Calculated properties

Q: What does rev-vdW-DF2 give for the band of the antisymmetric C-H stretch of CH3 bonded to N (the lower in wavenumber of 2 such; 2 modes per cell) at the reacting site after the step O-H* + SiMe2(NMe2)2 → O-SiMe2(NMe2)* + HNMe2 on α-cristobalite SiO2(101) with 4.9 single silanols per nm² (1.6 nm² cell) (remark: not checked against measurements; the product may have lower forms)?
A: The infrared band strength per cell for out-of-plane polarisation is 11 km/mol.

Task: estimate the DFT (PBEsol) result for the band of the Ge-H stretch of GeH bonded to Ge and two Si (2 modes per cell) at the reacting site before the step H* + H* → H2(g) (at the two atoms of one dimer (Ge-H and Ge-H)) on otherwise clean Si(001)-2×1 (2.4 nm² cell) (remark: not checked against measurements).
Answer: infrared band strength per cell for out-of-plane polarisation 35 km/mol